Simulation summary

compound & symmetry & system & theory & remark & result \\
\hline
C3H5N3O4 & Cc & at 1.5 GPa & DD-r²SCANH & - & calculated E_g 6.9 eV \\
Br2 Ce2 Ge1 & No. 164 & - & r²SCAN+D3(BJ) & - & magnetization M 0.4 μ_B/atom \\
Pb2 S4 Sn1 Zn1 & No. 166 & - & HSE06 hybrid DFT & - & calculated E_g 0.4 eV \\
Au2TeS & Cmc21 & - & HSE06 hybrid DFT & - & calculated E_g 0.0 eV \\
Li2 S2 Se1 Sn1 & No. 36 & - & HSE06 hybrid DFT & - & calculated E_g 3.2 eV \\
Ag3 Sb1 Sn2 & No. 123 & - & HSE06 hybrid DFT & doubtful: it includes the strain energy of another functional's geometry & E_form 0.1 eV per atom \\
Nb2 S1 Se9 Sn3 & No. 156 & - & r²SCAN+rVV10 & - & volume per atom 24 Å³/atom \\
Ba5 O14 V5 & No. 164 & at 8 gigapascals & SCAN+rVV10 & - & DOS within ~0.4 eV of E_F 0.258 states/eV per atom; spin polarization ratio near the Fermi energy 94.27 %; maximum local spin moment 1.964 Bohr magnetons \\
Al1 Co2 Zr1 & No. 123 & ordered P4/mmm structure with 33% unlike-atom pairs & MS0 & - & DOS within ~0.4 eV of E_F 0.793 states/eV per atom \\
Cu6 Ge2 In1 Y6 & No. 12 & at 10 gigapascals & r2SCAN meta-GGA & - & cell parameter a 7.958 Å; b lattice parameter 13.05 Å; cell parameter along the c axis 5.320 Å; crystallographic density D_x 7.139 g/cm³; average nearest-neighbor distance 2.611 Å; minimum first-shell distance around Ge 2.594 Å \\
Al7 N3 P2 Sb2 & No. 8 & - & GGA-PBEsol & - & volume per atom 17 Å³/atom \\
S1 Te2 Zn3 & No. 1 & - & HSE06 hybrid DFT & - & calculated minimum vertical band gap 1.414 eV \\
Al1 N1 Nb2 & No. 194 & (10-10) in-plane biaxial strain of -2.4% & BEEF-vdW & - & calculated E_g 0.0 eV \\
N2 Ra1 & No. 15 & - & PET-MAD-S 1.6 (machine-learned potential) & - & volume per atom 21 Å³/atom \\
Ir3Al3Si & R-3m & - & PET-OMat-S (machine-learned potential) & - & lowest zone-center optical phonon frequency (negative if imaginary) -67.69 cm^-1 \\
K2NiF4-type distrontium titanate & - & (001) in-plane biaxial strain of +0.5% & vdW-DF-cx & doubtful: the differences between the cells may be largely numerical noise or rounding & CBM effective mass 0.60 m₀ \\
Co2 Fe1 Zn1 & No. 225 & - & SCAN & - & DOS within ~0.2 eV of E_F 0.927 states/eV per atom; average Fermi velocity 2.927 10⁵ m/s; spin polarization ratio near the Fermi energy -65.20 %; maximum local spin moment 2.838 Bohr magnetons \\
Nb1 Rh5 V4 & No. 123 & uniaxial strain ∥ [100]: +2.4% & WC & - & calculated E_g 0.0 eV \\
ZrSn2S4Se2 & Cm & +1.6% uniaxial strain along [010] & TASK & doubtful & orientationally averaged effective hole mass (harmonic average) 0.518 m₀ \\
Ca2 I2 Mg1 O2 & No. 12 & - & HSE06 hybrid DFT & - & onset of the high-absorption region (α ≥ 10/μm) 5.237 eV; reflectance (589 nm) 11.52 %; n at 589 nm 2.027; k at 589 nm 0.000; n at 193 nm 2.881; k at 193 nm 1.107 \\
As2 Co1 Rh1 & No. 31 & - & HSE06 hybrid DFT & - & volume per atom 14 Å³/atom \\
Eu1 In1 Zn1 & No. 44 & (001) in-plane biaxial strain of +0.8% & GGA-PBEsol & - & cell parameter a 4.779 Å; b lattice parameter 7.558 Å; cell parameter along the c axis 7.983 Å; crystallographic density D_x 7.651 g/cm³; average nearest-neighbor distance 2.909 Å; minimum first-shell distance around In 2.741 Å \\
HfTiGe & P4/nmm & +2% biaxial strain in the (110) plane & rMS-RPBEl & - & volume per atom 18 Å³/atom \\
Ag5 Al6 & No. 71 & at 6 gigapascals & GGA-PBEsol & - & volume per atom 16 Å³/atom \\
Al3 As2 B1 P2 & No. 35 & - & GGA-PBEsol & - & orientationally averaged effective hole mass (harmonic average) 0.344 m₀; arithmetic mean of the Voigt and Reuss shear moduli 52.81 GPa; E_VRH 132.8 GPa; Poisson's ratio (Voigt–Reuss–Hill average) 0.258; empirical Vickers hardness estimate 7.974 GPa \\
Cd1 Pb3 S4 & No. 123 & - & revTPSS & doubtful: the gap is so narrow that the bands may be inverted & CBM effective mass 0.34 m₀ \\
I1 O6 Pb1 Sc1 & No. 149 & - & WC & - & volume per atom 15 Å³/atom \\
Hg2MgZnSe4 & C2 & - & HSE06 hybrid DFT & - & calculated E_g 1.3 eV \\
Au1 Cs3 Ge4 & No. 59 & +2.4% biaxial (001) strain at constant perpendicular cell length & r2SCAN meta-GGA & - & average nearest-neighbor distance 2.995 Å; minimum first-shell distance around Ge 2.554 Å; d_max from Ge to its first coordination shell 2.736 Å \\
F6 Sr1 W1 & No. 149 & - & GGA-PBEsol & - & calculated E_g 0.0 eV \\
B1 N4 Sc1 Y2 & No. 119 & - & GGA-PBEsol & - & volume per atom 12 Å³/atom \\
Co1 Cu5 Pt4 & No. 12 & - & SevenNet-l3i5 (machine-learned potential) & - & lowest zone-center optical phonon frequency (negative if imaginary) 57.69 cm^-1 \\